First-principles data

When antiperovskite Co3InN (+2% uniaxial strain along [111]) is calculated with GGA-PBE, the net magnetization is 0.58 μB/atom.
We ran r²SCAN on As5 Mn3 Ni1 Sb3 in No. 6 (remark: not the ground state) and found that its net magnetization is 0.50 μB/atom.
When Ag1 Co2 Sn1 in No. 25 is calculated with LDA, the net magnetization is 0.46 μB/atom.
When Co1 Ni6 Pt7 in No. 12 (+1.5% uniaxial strain along [001], other dimensions held) is calculated with LDA, the net magnetization is 0.50 μB/atom.
We ran r²SCAN on Hf1 Ni1 Si2 in No. 123 (on the lattice of TiNiSi2) and found that its net magnetization is 0.00 μB/atom.
When Fe3 O4 Tl1 in No. 87 is calculated with PBE+U, the net magnetization is 0.00 μB/atom.
When C1 Cr1 N1 Ti1 in No. 8 (+1.5% biaxial strain in the (001) plane, other dimensions held) is calculated with GGA-PBEsol, the net magnetization is 0.00 μB/atom.
When Mn2AlB2 MAB phase in No. 65 (-0.8% uniaxial strain along [100]) is calculated with GGA-PBE, the net magnetization is 0.16 μB/atom.
When fluorite-type TbH2 (-2.25% biaxial strain in the (111) plane) is calculated with GGA-PBEsol (remark: not the ground state), the net magnetization is 1.98 μB/atom.
When NiO in Fm-3m is calculated with HSE (remark: not the ground state), the net magnetization is 1.00 μB/atom.
When V3S4Se2 in P-3m1 is calculated with rVV10, the net magnetization is 0.24 μB/atom.
We ran GGA-PBEsol on Mn1 Se1 in No. 166 and found that its net magnetization is 0.00 μB/atom.
When Nb1 O4 V1 in No. 4 (spins ferromagnetic) is calculated with r²SCAN, the net magnetization is 0.33 μB/atom.
We ran PBEsol+D3(BJ) on Cu2CdSnO4 in P-3m1 (at 16 GPa) and found that its net magnetization is 0.00 μB/atom.
When Co4 Hf3 Pb4 in No. 71 is calculated with GGA-PBE, the net magnetization is 0.00 μB/atom.
We ran GGA-PBE on Hg1 Mn1 Te2 in No. 115 (-1.5% biaxial strain in the (001) plane) and found that its net magnetization is 0.00 μB/atom.
We ran r²SCAN on IrCo2NiAl4 in Pmm2 and found that its net magnetization is 0.19 μB/atom.
When Ni4 P2 Zr1 in No. 136 is calculated with GGA-PBE, the net magnetization is 0.00 μB/atom.
We ran r²SCAN on Co2 Mn3 O8 Sb1 in No. 166 and found that its net magnetization is 0.57 μB/atom.
We ran GGA-PBEsol on Al1 Mg2 Mn3 Se8 in No. 166 and found that its net magnetization is 0.85 μB/atom.
When Cd1 Hg1 S8 Tm4 in No. 216 is calculated with TPSS, the net magnetization is 0.57 μB/atom.
We ran GGA-PBE on MnCoPdNi in Pmmm (-3% biaxial strain in the (100) plane, other dimensions held) and found that its net magnetization is 1.46 μB/atom.
When Cr1 K1 La1 O4 in No. 63 (Amm2 order with 78% unlike pairs) is calculated with GGA-PBE, the net magnetization is 0.28 μB/atom.
When Nb1 O8 V2 W1 in No. 10 (+1.5% uniaxial strain along [100]) is calculated with GGA-PBE, the net magnetization is 0.34 μB/atom.